{"compound": "ScHfSn", "space_group": "P4/nmm", "method": "DFT-HSE06", "calculated band gap [eV]": 0.0}